Calculated properties

According to RPBE, bulk diffusion of W in Cu (remark: the same calculation in r2SCAN missed its lab check) has an Arrhenius activation energy for diffusion, including any point-defect formation term of 2.11 eV. At the optB88-vdW on rev-vdW-DF2 geometries level, an ordered monolayer of the sulfonic acid C4H10O3S (R-SO3H → RSO3* + H*, R = butyl, H* on a surface anion) on bare MgO(100) (remark: this kind of calculation missed its lab check) shows a grafting density giving the lowest per-molecule energy (of 3.25, 3.79 and 4.55) of 3.25 molecules/nm². At the PBEsol ΔSCF on r2SCAN+rVV10 geometries level, a surface Ga atom (bonded to 3 N, and to N of the adsorbate; level with the adsorbate-free surface's top heavy atom) beside reacted SiH3(NiPr2) (split into C6H16NSi (on Ga and N) and H (on Ga)) on clean GaN(101̄0) surface (surface concentration Γ = 1.01 nm⁻²) (remark: its lab check passed, but had no case like this; its calibration, in a metal, may not carry over; other products may be lower) shows a Ga 2p3/2 core-level binding energy (CLBE, from the surface's pre-adsorption vacuum level, aligned to one measured peak) of 1121.88 eV. At the PBEsol on r2SCAN+rVV10 geometries level, wurtzite ZnO with Zr replacing Zn at the 180° domain wall on (213̄0) (an IDB* broken by a kink at every 2.5 cells, which steps forward by shifting these kinks along, carrying one defect of charge +2 on every 89 Å² of wall) (remark: not checked against measurements; uncorrected for its images' field, which can attract the wall) shows an energy barrier for the DW to step through the point defect, easy direction of motion of 0.090 eV, an Ea for the wall step through the defect, harder direction of 0.091 eV, an overall activation energy for the domain wall to cross the defect, easier direction of 0.741 eV and an Ea for domain-wall motion past the defect (overall, hard direction) of 0.742 eV. According to r²SCAN, Na impurity at the coincidence-matched Cu(111)/Ta(110) (bcc) heterointerface (A = 0.78 nm² per solute, coincidence lattice of 14:10 surface meshes, azimuthal rotation 10.2°, Ta strained by 3.1% and -2.7%) (remark: not checked against measurements; an idealized interface, with no sites tried inside the Ta; the conductor would break within itself first) has a surface segregation energy of the solute at the Ta fracture surface relative to a substitutional site in bulk Cu (negative = favorable) of -2.70 eV. At the harmonic transition-state theory on RPBE//rev-vdW-DF2 level, the elementary step H₂* → 2 H* on the Si-terminated (101̄2) surface of TaSi₂ bearing 11.8 preadsorbed Si per nm² (simulation cell of 1.53 nm² in the surface plane) shows a log10 of the forward rate constant in s⁻¹ at 200 °C of 3.7, a log10 of the forward rate constant in s⁻¹ at 300 °C of 4.8, a log10 of the forward rate constant in s⁻¹ at 400 °C of 5.5, a log10 kb (s⁻¹ per site, unit coverages) at 300 °C of -1.4 and a log10 of the reactive sticking coefficient at 300 °C of -8.0. According to GGA-PBEsol, polar orthorhombic (Pca21) Hf0.5Zr0.5O2 with Sc on 6.25% of the cation sites and P on 6.25% of the cation sites (stress-free, one quasi-random Hf14Zr14Sc2P2O64 cell, single domain, axis 1 the long one and 3 along the polarization as counted from fluorite) (remark: not checked against measurements; uncertain, as one strain is very soft; linear only in small strains; functionals disagree widely) has a piezoelectric charge coefficient (d33) of 0.7 pm/V. According to HISS, C on O's site in bixbyite In2O3 [Ia-3] (net spin 1 μB at charge +5 and 0 μB at charge +4, in a metastable form at charge +4) (remark: it has rearranged away from the named sites; one charge is never the lowest (negative U); the same atoms are lower as another defect; an unsure charge correction; such values missed their lab check) has a vertical photoionization energy for electron emission from charge state +4 of 2.50 eV. At the HSE06 on r2SCAN geometries level, an In atom (bonded to 7 O; 3.64 Å from the defect) at an O vacancy with one H 2.8 Å away (charge -1; as H on metal; the missing O was bonded to 2 In and 2 Ga; the metals nearest to the vacant site are In at 1.8 Å, Ga at 1.9 Å, In at 2.2 Å, Ga at 2.5 Å and Ga at 3.6 Å) in a-InGaO (In:Ga = 2:1) (remark: such values missed their lab check, which had only other elements; a learned potential made the glass; metals trap two of the electrons, and in HSE06 such forms are almost never as stable as charge +1; includes a lasting rearrangement of the glass) shows a ¹¹⁵In quadrupolar coupling constant C_Q of -243 MHz. At the HISS level, V_C near the Al₂O₃/4H-SiC(0001) interface (4H-SiC(0001)/Al₂O₃, Si face, interface 1, 1.4 Å inside the SiC, site coordination 4 Si) (remark: one site in one model; a metastable level in HSE06; the defect moves or rebonds away from this site; the same calculation in HSE06 missed its lab check) shows a position of the +2/+1 charge transition level relative to the valence-band maximum of 4H-SiC of 2.48 eV and a position of the +1/0 charge transition level relative to the valence-band maximum of 4H-SiC of 2.37 eV. At the r²SCAN level, Yᵢ diffusion in Ta₄N₅ [I4/m, No. 87] shows a Bader charge on Y in the most stable configuration of 1.70 e, a m_Y, lowest-energy state of 0 μ_B, a ground-state relaxation volume of 12.5 Å3 and a nearest yttrium-nitrogen separation in the lowest-energy state of 2.27 Å. According to r²SCAN, AlN (P63mc) with Si on 2.78% of the Al sites (1.3×10²¹ cm⁻³) (periodic array of neutral dopants, at the undoped r2SCAN lattice, site symmetry m) (remark: not checked against measurements; another form is close in energy, and other methods may prefer it) has an average first-shell distance around silicon of 1.837 Å, a min. NN distance of Si of 1.806 Å, a longest bond length around Si of 1.924 Å, an off-centre displacement of silicon of 0.21 Å, a total magnetic moment per dopant of 1 μ_B and a ⟨dNN⟩ of the replaced atom in the pure host of 1.891 Å. According to r2SCAN+rVV10, magnesium and silicon co-doped GaN, hexagonal BN-like polymorph with planarity enforced, 8.33% and 8.33% of cation sites respectively (film constrained in plane to the (0001) net of the wurtzite phase, equibiaxial strain +2%, alloy modeled by one Ga₄₀Mg₄Si₄N₄₈ SQS) (remark: not checked against measurements) has an energy relative to the wz film of 444.6 meV per formula unit. At the r2SCAN+rVV10 level, a 4-atom Ti cluster on the bare m-HfO₂(1̄11) surface (minimum-energy configuration found, non-reacted with the surface) (remark: this method missed its lab check) shows a ΔE per atom relative to bulk metal of 1.26 eV and a per-atom atomisation energy of the adsorbed cluster into gas-phase atoms, leaving the clean slab of 3.62 eV. At the rev-vdW-DF2 on r2SCAN+rVV10 geometries level, the reaction Te-O + NH3 → Te-NH2 + H-O of one molecule with one Te-O bond in amorphous TeO2 (at one 1.99 Å bond picked as typical, with the attacked Te bonded to 4 O, and the leaving O to 2 Te at an angle of 123° to the bond) (remark: the same calculation in r2SCAN+rVV10 missed its lab check on reaction energies; a learned potential made the glass; other bonds change too; the attacked bond doesn't fully break) shows a product-state energy with the free molecule plus empty glass as the zero of energy (negative = more stable) of 0.61 eV. According to optB88-vdW//rev-vdW-DF2, the reaction CH₃OH* → CH₃O* + H* on Ru(101̄5) precovered with 0.6 p-cymene per nm² (1.69 nm² cell, cymene: p-cymene) (remark: the same calculation in rev-vdW-DF2 missed its lab check on clean surfaces' barriers; the search may have missed a lower arrangement of the layer) has an activation energy (Ea) relative to the adsorbed reactant state of 0.51 eV and an activation barrier for the back reaction starting from separately adsorbed products of 1.51 eV. At the RPBE//rev-vdW-DF2 level, the reaction WH2Cp2(g) + 10 HCOOH(g) → W(s) + 20 CO(g) + 16 H2(g) (remark: this method missed its lab check, putting depositions too far uphill) shows a ΔE_elec of reaction of 19.50 eV, a Gibbs free energy of reaction at 200 °C and 1 bar partial pressure of each gas of -1.16 eV, a Gibbs free energy of reaction at 300 °C and 1 bar partial pressure of each gas of -4.63 eV and a Gibbs free energy of reaction at 400 °C and 1 bar partial pressure of each gas of -8.13 eV. At the r2SCAN+rVV10//rev-vdW-DF2 level, the elementary step Si₃H₈* → SiH₃SiH₂SiH₂* + H* on the Si-terminated (101̄2) surface of NbSi₂ at a preadsorbed Si coverage of 13.7 nm⁻² (simulation cell of 1.53 nm² in the surface plane) (remark: the same calculation in rev-vdW-DF2 missed its lab check on clean surfaces' barriers; the layer has a lower arrangement that the search missed; it binds differently on the clean surface) shows a transition-state energy relative to that on the clean surface, both referenced to the gas phase of 1.58 eV. According to r2SCAN ΔSCF on r2SCAN+rVV10 geometries, a surface O atom (bonded to H and Zr, and to In of the adsorbate; level with the adsorbate-free surface's top heavy atom) beside the adsorbed product of the step O-H* + InMe3 → O-InMe2* + CH4 on hydroxylated monoclinic ZrO2(-111), with 2.3 terminal OH, 2.3 bridging OH and 2.3 H2O per nm² (coverage 0.75 per nm²) (remark: its lab check passed, but had no case like this; the product may have lower forms) has an O 1s core-level binding energy (CLBE, from the surface's pre-adsorption vacuum level, aligned to one measured peak) of 536.06 eV, an O 1s BE shift from the substrate signal of 1.55 eV, an O 1s initial-state shift vs. the substrate line of 0.37 eV and a final-state (screening) contribution to the O 1s binding energy shift from the substrate line of 1.18 eV. According to GGA-PBEsol, interstitial F in a stack of amorphous ZrO₂ between TiN(001) electrodes with 5.2 extra O per nm² (interface 1, 2.4 Å from the electrode's surface plane, 8.6×10¹³ /cm²) (remark: one site in one model; only metastable here) has an electron transfer to the electrode from the defect (QTAIM/Bader), number of electrons of -0.39 and a Bader partial charge of F of -0.71 e. According to binary-encounter-Bethe (BEB) theory on G0W0 levels//ωB97X-D3(BJ), gaseous GeHMeCl2 (name: dichloro(methyl)germane) (remark: not checked against measurements) has a total electron-impact ionization cross section at 12 eV of 0.120 Å², a total electron-impact ionization cross section at 15 eV of 1.75 Å², a total electron-impact ionization cross section at 20 eV of 5.15 Å², a total electron-impact ionization cross section at 30 eV of 9.73 Å², a total electron-impact ionization cross section at 50 eV of 13.1 Å² and a total electron-impact ionization cross section at 70 eV of 13.6 Å². At the RPBE on rescaled rev-vdW-DF2 geometries level, Mo(111) with subsurface interstitial H (adsorbate density 15.5 H nm⁻² (8/cell), lowest-energy subsurface position of the weakest-bound atom for depths down to 2.15 Å, remaining adsorbates on the surface) (remark: the same calculation in rev-vdW-DF2 missed its lab check on pure metals) shows an energy relative to adsorbed H of 0.73 eV. According to LAK + Landauer transport, Ti at the Σ9 (114)[11̄0] symmetric tilt grain boundary in fcc Rh (on Rh sites, solute coverage 3.26 atoms/nm²) (remark: the same calculation in r2SCAN missed its lab check on pure metals' clean boundaries; may not be converged) has a segregation-induced change in GB specific resistance of 0.138 fΩ m², an area-specific resistance of 0.537 fΩ m², an average probability of electron reflection of 56.2 % and an area-normalized Landauer conductance of 1.047 ×10¹⁵ S/m². At the harmonic transition-state theory on r2SCAN+rVV10//rev-vdW-DF2 level, Rh(CH₂CHCH₂)(CO)₂* dissociation to Rh(CH₂CHCH)(CO)₂* and H* on the Al/Rh-terminated RhAl(110) surface at a preadsorbed Al coverage of 15.8 nm⁻² (simulation cell of 1.01 nm² in the surface plane) (remark: the same calculation in rev-vdW-DF2 missed its lab check on clean surfaces' barriers; the surface itself rearranges; may be too fast, as any rise to the separated fragments isn't counted) shows a log10 of the forward rate constant in s⁻¹ at 200 °C of -3.5, a log10 of the forward rate constant in s⁻¹ at 300 °C of -0.6, a log10 of the forward rate constant in s⁻¹ at 400 °C of 1.4 and a log10 of the reactive sticking coefficient at 300 °C of -3.0.